Calculated properties

crystal  case  method  remark  ΔE_des of the etch product [eV]
GaF3(01-12) with one added GaF3 unit  reaction Ga(TMEDA)* + 3 F* → GaF3(TMEDA)(g) (TMEDA = tetramethylethylenediamine) at the added Ga atom (originally bonded to 6 F), 2.01 nm² cell  rev-vdW-DF2//r2SCAN+rVV10  not checked against measurements  3.20
fluorinated monoclinic HfO2(-111), with 18.3 F per nm²  reaction HfBr2* + 2 F* → Hf vacancy + HfF2Br2(g) at a top Hf atom (originally bonded to 6 F; already out on the surface, 6.3 Å from its lattice site), in a rebuilt form of the surface, 1.31 nm² cell  rev-vdW-DF2//r2SCAN+rVV10  not checked against measurements; the surface has many rebuilt forms, and lower ones may exist; the surface is metastable, as it has a lower form  2.16
α-AlF3(01-12), six-coordinated site  reaction Al(HCOO)* + 2 F* → Al vacancy + AlF2(HCOO)(g) at a top Al atom (originally bonded to 6 F), 1.92 nm² cell  RPBE//r2SCAN+rVV10  not checked against measurements  3.63